Task: estimate the DFT-r2SCAN result for MgTi2O2(PO4)2 (space group P-1, triclinic).
Answer: formation energy -2.9 eV/atom

Q: What does DFT-PBEsol give for Ta4SiP (space group P4/mcc, tetragonal)?
A: The formation energy is -0.7 eV/atom.

Q: What does r²SCAN+rVV10 give for Fr2SiCl6 (space group Fm-3m)?
A: The formation energy is -1.9 eV/atom.

Q: What does DFT-r2SCAN give for Ba2MoO5 (space group P4mm, tetragonal)?
A: The formation energy is -2.7 eV/atom.

Task: estimate the DFT-PBEsol result for monoclinic Nd2Ti2O7 (space group P21, monoclinic).
Answer: formation energy -3.4 eV/atom

Q: What does r²SCAN+rVV10 give for ordered Sn0.5Ge0.5Te (space group R3m, rhombohedral)?
A: The formation energy is -0.2 eV/atom.

Q: What does r²SCAN+rVV10 give for Ba4PtCd3 (space group Im-3m, cubic)?
A: The formation energy is -0.4 eV/atom.

Task: estimate the DFT-r2SCAN result for SrAcTi2O6 (space group Fm-3m).
Answer: formation energy -3.5 eV/atom

Q: What does r²SCAN+D3 give for Sr2CdBr2Cl4 (space group C2, monoclinic)?
A: The formation energy is -2.2 eV/atom.

Q: What does r²SCAN+rVV10 give for KMg3Pt2 (space group P6/mmm, hexagonal)?
A: The formation energy is -0.4 eV/atom.

Task: estimate the DFT-r2SCAN result for Mg2BeAsN (space group P4/mmm, tetragonal).
Answer: formation energy -0.7 eV/atom

Q: What does rev-vdW-DF2 give for PbIBr (space group P21/m, monoclinic)?
A: The formation energy is -0.8 eV/atom.

Task: estimate the DFT-PBEsol result for Ta2SiTe2 (space group R3m, rhombohedral).
Answer: formation energy -0.3 eV/atom

Q: What does DFT-r2SCAN give for SrHgS2 (space group R-3m, rhombohedral)?
A: The formation energy is -1.3 eV/atom.

Q: What does DFT-r2SCAN give for CaSnAs (space group Pnma, orthorhombic)?
A: The formation energy is -0.7 eV/atom.

Task: estimate the PBE+D3 result for NaBiBr2F2 (space group Pmma, orthorhombic).
Answer: formation energy -1.8 eV/atom

Q: What does DFT-r2SCAN give for Cs2Nb3ReO12 (space group R3m, rhombohedral) (NM calculation)?
A: The formation energy is -2.6 eV/atom.

Task: estimate the DFT-r2SCAN result for BeTi3N4 (space group R3m, rhombohedral).
Answer: formation energy -1.7 eV/atom

Q: What does r²SCAN+rVV10 give for TlTa2Te4 (space group R-3m, rhombohedral)?
A: The formation energy is -0.3 eV/atom.

Task: estimate the DFT-r2SCAN result for Ni12Zn2P7 (space group R-3, rhombohedral).
Answer: formation energy -0.4 eV/atom

Q: What does r²SCAN+rVV10 give for ZrV2O6F2 (space group C2/m, monoclinic)?
A: The formation energy is -3.0 eV/atom.

Q: What does DFT-r2SCAN give for KPdPb (space group P4/nmm, tetragonal)?
A: The formation energy is -0.3 eV/atom.

Task: estimate the DFT-r2SCAN result for K2Si4O9 (space group P212121, orthorhombic).
Answer: formation energy -2.8 eV/atom
Experimentally, K2Si4O9 (phase not stated) has a formation enthalpy of -4315.8 kJ/mol (298 K).

Q: What does r²SCAN+rVV10 give for ordered CsIn0.5Al0.5Cl3 (space group Fm-3m, cubic)?
A: The formation energy is -1.9 eV/atom.